Computed values

bare GaN(10-10), surface N atom (bonded to 3 Ga; level with the surface's top heavy atom; one of 6 alike)
functional: HSE06 ΔSCF on r²SCAN+rVV10 geometries
remark: its lab check passed, but had no case like this
N 1s CEBE (vs. vacuum, calibrated to one measured line): 400.96 eV
N 1s core-level shift with respect to the substrate line: -0.83 eV

perovskite CaTiO3 with 2 Ca replaced by La and 2 Ti by Ga in a supercell of 8 formula units, one quasi-random atomic arrangement, vanishing stress tensor, symmetry Pm, pseudo-cubic axes a, b, c from shortest to longest
functional: r²SCAN+rVV10
remark: not checked against measurements; the perovskite cell's tilts and polarity may come from its cation order
average bond angle at the anions bridging octahedra: 155.8 deg
largest absolute difference between a cell angle and 90°: 0.5 deg

Al(acac)(CH3)2 adsorbed on Co(0001), acac: acetylacetonate
functional: rev-vdW-DF2
zero-point energy change on adsorption (ΔZPE): -0.06 eV
net Bader charge of the adsorbate: -0.81 e
work function shift on adsorption at 1 adsorbate per 1.33 nm²: -0.58 eV
highest harmonic vibrational frequency of the adsorbate: 3017 1/cm

gas-phase reaction GeMe3(NHEt) → GeHMe3 + HN=CHMe
functional: PBE0-D3(BJ)
remark: not checked against measurements
ΔH‡ (298 K), one step: 293.0 kJ mol⁻¹
one-step entropy change on activation at 298 K and 1 bar: -16 J/(mol K)

amorphous In-Zn oxide (In:Zn = 1:3), In atom (with a share of the trapped electrons; neighbours O at 2.16, 2.20, 2.27, 2.36 and 2.44 Å; nearest metal Zn at 3.07 Å; 1.9 Å from the defect) at an O vacancy (charge 0; the missing O was bonded to 2 In and 1 Zn; nearest metals Zn at 1.6 Å, In at 1.9 Å, In at 2.3 Å, Zn at 2.7 Å and Zn at 3.1 Å)
functional: LAK on r²SCAN geometries
remark: such values missed their lab check, which had only other elements; a learned potential made the glass; it may ionize in a larger cell
C_Q(¹¹⁵In): 215 MHz
η (EFG): 0.51

gaseous Au(PH3), name: (phosphine)gold
functional: ωB97X-D3(BJ)
Hirshfeld atomic charge of Au: -0.17 e
Hirshfeld partial charge on the phosphine ligand: 0.17 e
Hirshfeld spin on Au: 0.83
phosphine ligand Hirshfeld spin population: 0.17

atomic Zr adsorbed on the Al/Zr-terminated (001) facet of ZrAl (structure type CrB), non-reconstructed surface
functional: RPBE
remark: not checked against measurements; its lowest form is Zr on Al's site plus Al adatom; uses lower magnetic states in which it wasn't relaxed; this ideal face wouldn't be stable in equilibrium
effective formation energy at 300 °C relative to the stoichiometric bulk crystal: -0.06 eV

a-InGaO (In:Ga = 1:1), O atom (bonded to 2 In and 1 Ga; 3.33 Å from the defect) at an O vacancy (charge 0; the missing O was bonded to 2 In and 1 Ga; nearest metals Ga at 1.5 Å, In at 1.7 Å, In at 2.7 Å, Ga at 3.1 Å and Ga at 3.2 Å)
functional: r²SCAN
remark: such values missed their lab check; a learned potential made the glass
electric quadrupole coupling constant C_Q of the O-17 nucleus: -2.88 MHz
η (EFG): 0.60